Computed values

- TiNi2Si6 in P-3m1: LAK density of electronic states g(E) within roughly 0.2 eV on either side of the Fermi level 0.339 states/eV per atom
- CaIn2Sb in P4/mmm, at 3 GPa: HSE06 density of electronic states g(E) within roughly 0.2 eV on either side of the Fermi level 0.433 states/eV per atom
- TaS2 in R-3m, uniaxial strain ∥ [0001]: +2%: MS-PBEl density of electronic states g(E) within roughly 0.2 eV on either side of the Fermi level 0.495 states/eV per atom
- TaNi4Al5 in P4/mmm, +1% biaxial strain in the (001) plane: PBEsol density of electronic states g(E) within roughly 0.2 eV on either side of the Fermi level 0.404 states/eV per atom, total energy per atom referenced to zero strain 1.209 meV/atom, average of the two in-plane principal stresses (tension taken as positive) 1.937 GPa
- Cr2Pd3Pt5 in Pm, spins ferromagnetic: LDA density of electronic states g(E) within roughly 0.2 eV on either side of the Fermi level 1.485 states/eV per atom, degree of spin polarisation around EF 20.04 %, maximum spin magnetic moment on a single atom 2.104 μB
- Ti6Sb2O in C2/m: PBEsol density of electronic states g(E) within roughly 0.2 eV on either side of the Fermi level 0.843 states/eV per atom, polycrystalline shear modulus in the Voigt-Reuss-Hill approximation 42.29 GPa, Young's modulus E in the Hill approximation 115.1 GPa, Voigt-Reuss-Hill Poisson ratio ν_VRH 0.361, longitudinal wave speed cL in a polycrystal 5.561 km s⁻¹, polycrystalline shear wave velocity 2.591 km s⁻¹
- Mn6ZnSnN2 in P4/mmm, uniaxial strain ∥ [100]: +3%: PBEsol density of electronic states g(E) within roughly 0.2 eV on either side of the Fermi level 0.790 states/eV per atom, degree of spin polarisation around EF -25.10 %, maximum spin magnetic moment on a single atom 1.162 μB, total energy per atom referenced to zero strain 11.20 meV/atom, longitudinal stress in uniaxial tension (+) or compression (−) 10.54 GPa
- BaAu3Ni2 in P6/mmm: SG4 density of electronic states g(E) within roughly 0.2 eV on either side of the Fermi level 0.636 states/eV per atom
- HfRuSi in P-62m: N12-SX density of electronic states g(E) within roughly 0.2 eV on either side of the Fermi level 0.291 states/eV per atom
- Co2Pt4AuCu in P4mm: HSE12 density of electronic states g(E) within roughly 0.2 eV on either side of the Fermi level 0.284 states/eV per atom, degree of spin polarisation around EF -17.89 %, maximum spin magnetic moment on a single atom 2.501 μB
- Zr3GaN in Cmcm: PBEsol density of electronic states g(E) within roughly 0.2 eV on either side of the Fermi level 0.607 states/eV per atom
- Y2WCo2 in Immm: BEEF-vdW density of electronic states g(E) within roughly 0.2 eV on either side of the Fermi level 0.914 states/eV per atom
- Hf2PtSi2 in Immm: OFR2 density of electronic states g(E) within roughly 0.2 eV on either side of the Fermi level 0.485 states/eV per atom
- Tm2PdPtAs2 in P-4m2: PBEsol (remark: doubtful: the average over energy may be far from the value at the Fermi level itself, and can even change the other way) density of electronic states g(E) within roughly 0.2 eV on either side of the Fermi level 3.223 states/eV per atom
- Mn4FePtNi4 in P4mm, biaxial ε∥ = +1.6%, (001) plane: AM05 density of electronic states g(E) within roughly 0.2 eV on either side of the Fermi level 0.829 states/eV per atom, degree of spin polarisation around EF -13.82 %, maximum spin magnetic moment on a single atom 3.435 μB
- 1T-PdS2 in P-3m1: vdW-DF-cx density of electronic states g(E) within roughly 0.2 eV on either side of the Fermi level 0.358 states/eV per atom, mean magnitude of the group velocity on the Fermi surface 4.899 10⁵ m/s, polycrystalline shear modulus in the Voigt-Reuss-Hill approximation 40.82 GPa, Young's modulus E in the Hill approximation 104.0 GPa, elastic constant C11 177.4 GPa, elastic constant C12 66.42 GPa
- ScSnH5 in Immm: r2SCAN density of electronic states g(E) within roughly 0.2 eV on either side of the Fermi level 0.116 states/eV per atom
- hcp Ru in P63/mmc, -1.6% biaxial strain in the (0001) plane: MS-PBEl density of electronic states g(E) within roughly 0.2 eV on either side of the Fermi level 0.727 states/eV per atom, mean magnitude of the group velocity on the Fermi surface 7.335 10⁵ m/s, average of the two in-plane principal stresses (tension taken as positive) -12.92 GPa
- V4CrIr5 in P4/mmm: PBEsol density of electronic states g(E) within roughly 0.2 eV on either side of the Fermi level 1.061 states/eV per atom
- Hf3Zr3PtSb2 in P-62m, biaxially strained by +2% in the (0001) plane, cell otherwise fixed: PBEsol density of electronic states g(E) within roughly 0.2 eV on either side of the Fermi level 0.571 states/eV per atom, total energy per atom referenced to zero strain 16.41 meV/atom, average of the two in-plane principal stresses (tension taken as positive) 5.950 GPa
- TiMoAs in P-62m: MS-B86bl density of electronic states g(E) within roughly 0.2 eV on either side of the Fermi level 0.380 states/eV per atom
- BaZnSi in P63/mmc, biaxial ε∥ = +1.2%, (10-10) plane: AM05 density of electronic states g(E) within roughly 0.2 eV on either side of the Fermi level 0.310 states/eV per atom
- AgInSn in R3m: r²SCAN+rVV10 density of electronic states g(E) within roughly 0.2 eV on either side of the Fermi level 0.412 states/eV per atom, mean magnitude of the group velocity on the Fermi surface 10.85 10⁵ m/s
- GeSe in Pmma, at the lattice parameters of GeS: r²SCAN+D3(BJ) density of electronic states g(E) within roughly 0.2 eV on either side of the Fermi level 0.073 states/eV per atom